tetragonal (P42/nmc) phase of ZrO$_{2}$ doped with Ga on 6.25% of cation sites, with 1.56% of the O sites vacant for charge compensation, Zr$_{30}$Ga$_{2}$O$_{63}$ SQS supercell, one configuration, matched to the polar phase's (111) plane at -1% biaxial strain, own lowest-energy orientation; r2SCAN+rVV10; effective coordination number of Ga: 4.0; mean bond length of Ga: 1.887 Å; effective coordination number of Zr: 6.5; mean bond length of Zr: 2.146 Å; effective coordination number of O: 3.2; mean bond length of O: 2.127 Å
gas-phase reaction SbMe3 → SbMe2 + Me; ωB97M(2)//PBE0-D3(BJ); bond dissociation enthalpy at 298 K: 255.4 kJ/mol
amorphous hydrogenated silicon carbonitride (a-SiCN:H) containing 39 at.% hydrogen (Si$_{36}$N$_{22}$C$_{28}$H$_{54}$ model), reaction Si-CH3 + HCl → Si-Cl + CH4 of one molecule with one Si-CH3 bond, at one 1.87 Å bond picked as typical, with the attacked Si bonded to 4 C, and the leaving C to 3 H and 1 Si at angles of 111°, 111° and 112° to the bond, with the molecule beside it, before it reacts; r2SCAN+rVV10 (remark: the glass is a bond-switching model); Bader charge of the attacked Si: 2.82 e; Bader charge of the leaving C: -0.73 e; Bader charge of the molecule's Cl: -0.50 e; Bader charge of the transferred H: 0.40 e
amorphous Ga-Zn oxide (Ga:Zn = 1:5), Zn atom (bonded to 4 O; 3.94 Å from the defect) at an O vacancy holding one H (charge -1; as H on metal; the missing O was bonded to 2 Ga and 1 Zn; nearest metals Ga at 1.7 Å, Zn at 1.8 Å, Ga at 2.5 Å, Zn at 3.1 Å and Zn at 3.3 Å); HSE06 on r2SCAN geometries (remark: such values missed their lab check; a learned potential made the glass; metals trap two of the electrons, and in HSE06 such forms are almost never as stable as charge +1); quadrupole coupling C_Q of ⁶⁷Zn: 20.7 MHz
trinickel silicide in Pm-3m, one O atom captured by the Ni monovacancy, O coordination: 1 Si + 2 Ni; r²SCAN; Bader charge of O: -1.30 e; Bader volume of O: 9.6 Å³
adatom of O on free-standing monolayer MoS2 (2H) under 2% biaxial compression; dielectric-dependent range-separated hybrid r2SCAN (remark: such values missed their lab check); transition level above valence band (0/-1): 2.85 eV; transition level below conduction band (0/-1): 0.17 eV; transition level relative to the vacuum level (0/-1): -3.73 eV
fluorine adatom on a clean cobalt (0001) surface, at an adsorbate coverage of 1.19 per square nanometre; vdW-DF2 (remark: the same calculation in r2SCAN+rVV10 missed its lab check); adsorption energy (negative if bound): -4.18 eV; adsorption energy (against half a free F2 molecule): -3.27 eV
nonpolar orthorhombic Pbcn polymorph of HfO$_{2}$, coherent with the (001) plane of the polar phase at -2% biaxial strain, in its own most stable orientation; r2SCAN+rVV10; effective coordination number of Hf: 5.8; mean bond length of Hf: 2.076 Å; effective coordination number of O: 2.9; mean bond length of O: 2.076 Å